Computed values

* ordered Sr3As0.5P1.5 (space group Cm): DFT (PBEsol) speed of sound (longitudinal, polycrystalline) 4.020 km s⁻¹, shear sound speed (polycrystalline) 2.175 km s⁻¹, θD^el 232.6 K
* ZnLa3O (space group Pm-3m): hybrid DFT (HSE06) speed of sound (longitudinal, polycrystalline) 4.143 km s⁻¹, shear sound speed (polycrystalline) 2.349 km s⁻¹, θD^el 264.2 K
* Mn4Fe3Ni (space group Fmm2): DFT (r2SCAN) speed of sound (longitudinal, polycrystalline) 7.598 km s⁻¹, shear sound speed (polycrystalline) 4.242 km s⁻¹, θD^el 649.0 K
* LiK2AlCl6 (space group Fm-3m): SevenNet-0 (machine-learned potential) speed of sound (longitudinal, polycrystalline) 4.479 km s⁻¹, shear sound speed (polycrystalline) 2.460 km s⁻¹, θD^el 282.2 K